Computed values

EuCmO₄ (R3̄m); r2SCAN; absolute local spin moment on Eu including SOC: 5.90 μB; Cm-site μ_spin magnitude (incl. SO coupling): 5.28 μB; absolute local spin moment on O including SOC: 0.27 μB; net spin moment with SOC: 10.82 μB per formula unit
PbPaUS6 (P-31c); r²SCAN+rVV10; absolute local spin moment on U including SOC: 1.06 μB
Tl₂CrUCl₈ (P1̄); r²SCAN+U+rVV10; absolute local spin moment on Cr including SOC: 3.40 μB; absolute local spin moment on U including SOC: 1.77 μB; net spin moment with SOC: 5.89 μB per formula unit
MnCu₂Au₂ (C2/m); r2SCAN; absolute local spin moment on Mn including SOC: 4.09 μB; net spin moment with SOC: 4.25 μB per formula unit
FrNiVF₆ (Imma); r²SCAN+U; absolute local spin moment on Ni including SOC: 1.74 μB; absolute local spin moment on V including SOC: 1.52 μB
Ca₃W₂Si₃O₁₂ (Ia3̄d); r²SCAN+U; absolute local spin moment on W including SOC: 1.49 μB
K₄MgPu₃O₁₂ (Im3̄m); r²SCAN+U; absolute local spin moment on Pu including SOC: 1.85 μB; absolute local spin moment on O including SOC: 0.10 μB; net spin moment with SOC: 5.67 μB per formula unit
La₃MnPt₈ (R3m); r2SCAN; absolute local spin moment on Mn including SOC: 4.45 μB; net spin moment with SOC: 4.78 μB per formula unit
NiInTeO₆ (P4₂nm); r²SCAN+U; absolute local spin moment on Ni including SOC: 1.20 μB
Cs₂GaTiI₆ (Immm); r²SCAN+U+rVV10; absolute local spin moment on Ti including SOC: 1.00 μB
GdCoSnH2 (P63/mmc); r2SCAN; absolute local spin moment on Gd including SOC: 6.95 μB; absolute local spin moment on Co including SOC: 0.41 μB; net spin moment with SOC: 7.69 μB per formula unit
VPt7 (I4/mmm); r2SCAN; absolute local spin moment on V including SOC: 1.40 μB; net spin moment with SOC: 1.44 μB per formula unit
TiCoRhSn (F-43m); r2SCAN; absolute local spin moment on Co including SOC: 1.65 μB; absolute local spin moment on Rh including SOC: 0.32 μB; net spin moment with SOC: 2.00 μB per formula unit
NbCoIrZn (F-43m); r2SCAN; absolute local spin moment on Co including SOC: 1.59 μB
Sr₂CdIrO₆ (P2₁/c); r2SCAN; absolute local spin moment on Ir including SOC: 1.10 μB; absolute local spin moment on O including SOC: 0.16 μB
Y₆Co₂Sn (Immm); r2SCAN; absolute local spin moment on Co including SOC: 1.08 μB; net spin moment with SOC: 0.22 μB per formula unit
Na₂CaNpTe₄ (P2/m); r²SCAN+rVV10; absolute local spin moment on Np including SOC: 3.11 μB
TiTa₄Nb₃ (Pmmm); r2SCAN; absolute local spin moment on Ti including SOC: 0.49 μB
Na₃ScPa₂Te₆ (C2/m); r²SCAN+rVV10; absolute local spin moment on Sc including SOC: 0.28 μB; absolute local spin moment on Pa including SOC: 1.26 μB
Na4PuMo4O16 (I41/a); r²SCAN+U; absolute local spin moment on Pu including SOC: 3.45 μB; net spin moment with SOC: 3.84 μB per formula unit
TlLa₂NiO₆ (P2₁/c); r²SCAN+U; absolute local spin moment on Ni including SOC: 1.07 μB; net spin moment with SOC: 1.00 μB per formula unit
Ni₃Pt (I4/mmm); r2SCAN; absolute local spin moment on Ni including SOC: 0.86 μB; absolute local spin moment on Pt including SOC: 0.40 μB; net spin moment with SOC: 2.75 μB per formula unit
Cs5NpO5 (C2/m); r²SCAN+rVV10; absolute local spin moment on Np including SOC: 0.93 μB
Tl₃Np₂VS₆ (C2/m); r2SCAN; absolute local spin moment on Np including SOC: 3.22 μB; absolute local spin moment on V including SOC: 2.35 μB; net spin moment with SOC: 9.71 μB per formula unit